{"formula": "ScCo₅Zn₇", "sg": "Imm2", "xc": "DFT (r2SCAN)", "density of states at the Fermi level [per eV per atom]": 0.37}
{"formula": "Sr₂Pd₃AuGe₄", "sg": "P4̄m2", "xc": "DFT (r2SCAN)", "density of states at the Fermi level [per eV per atom]": 0.43}